Simulation summary

bixbyite In2O3 (Ia-3) by HSE06 hybrid DFT → calculated smallest direct gap 2.63 eV, calculated energy gap including spin-orbit interaction 2.62 eV, calculated density 7.07 g/cc, energy relative to the most stable decomposition products -533 meV/atom; vs observed: optical gap 3.75 eV (cubic bixbyite), band gap 2.7 eV (bixbyite, indirect, from optical absorption, approximate), density 7.2 g/cm³
VIO5 (P21) by HSE06 hybrid DFT → calculated smallest direct gap 3.75 eV
Fe2TeO6 (iron tellurate) (P42/mnm) by HSE06 hybrid DFT → calculated smallest direct gap 3.37 eV
K15Ga7Al8O28NH2F3 (P1) by HSE06 hybrid DFT → calculated smallest direct gap 5.07 eV, calculated energy gap including spin-orbit interaction 5.05 eV, energy relative to the most stable decomposition products 23 meV/atom